At the DFT-r2SCAN level, LaAuO2 (#58) shows an E_f of -2.30 eV/atom.

According to r2SCAN+D3(BJ), MgMn2O8 (#164) has an E_f of -1.51 eV/atom.

At the PET-OMat-S (machine-learned potential) level, Ba5Si (#123) shows an E_f of -0.05 eV/atom.

At the DFT (LDA) level, PtPd3Ga4 (R3) (remark: doubtful: it includes the strain energy of another functional's geometry) shows an E_f of -0.71 eV/atom.

According to PET-OMAD-S (machine-learned potential), CdGaBiTe (#160) has an E_f of -0.14 eV/atom.

At the DFT-HSE06 level, ordered Mg0.25Cd0.25Hg0.5S (#99) (remark: doubtful: it includes the strain energy of another functional's geometry) shows an E_f of -0.50 eV/atom.

At the PET-OMAD-S (machine-learned potential) level, SrPt2AlGe (P4/nmm) shows an E_f of -0.89 eV/atom.

According to DFT-r2SCAN, LaIrSi2 (#63) has an E_f of -1.01 eV/atom.

According to RPA@r2SCAN, MgPtAu6 (#139) has an E_f of -0.23 eV/atom.

According to vdW-DF3-opt2, Pb3HgTe4 (#123) (remark: doubtful: it includes the strain energy of another functional's geometry) has an E_f of -0.28 eV/atom.

According to rVV10, LaRuAuGa2 (P4/nmm) has an E_f of -0.50 eV/atom.

According to DFT-r2SCAN, ordered Si0.5Ge0.1Sn0.4 (#160) has an E_f of 0.12 eV/atom.

At the DFT (LDA) level, Sb6S2Te7 (#12) (remark: doubtful: it includes the strain energy of another functional's geometry) shows an E_f of -0.16 eV/atom.

At the DFT-r2SCAN level, Mn2TaS4 (#12) (remark: doubtful: it relaxed to a cell whose proportions differ from the given one's by over 8%) shows an E_f of -1.04 eV/atom.

According to rVV10, C2H4Sb4 (#14) has an E_f of 0.69 eV/atom.

According to MS2, ordered Pb2Cu2Te0.5S0.5Se2 (#2) (remark: doubtful: it includes the strain energy of another functional's geometry) has an E_f of -0.21 eV/atom.

According to SevenNet-0 (machine-learned potential), V2Ga3Si (Fdd2) has an E_f of -0.21 eV/atom.

According to DFT-r2SCAN, BaAg2GaSe4 (I-42m) has an E_f of -0.91 eV/atom.

At the DFT-PBEsol level, K5AuCl4 (C2/m) shows an E_f of -1.58 eV/atom.

At the DFT-r2SCAN level, Ga2Al2NSb3 (#156) shows an E_f of -0.01 eV/atom.

According to DFT-HSE06, Ni2In (P-3m1) (remark: doubtful: it includes the strain energy of another functional's geometry) has an E_f of -0.09 eV/atom.

According to rVV10, TiZrTaSe6 (#156) has an E_f of -1.02 eV/atom.

According to DFT-r2SCAN, La4Zr3TiBi2Sb2 (C2) has an E_f of -0.81 eV/atom.

At the mBEEF level, BeHg4S5 (#160) (remark: doubtful: it includes the strain energy of another functional's geometry) shows an E_f of -0.26 eV/atom.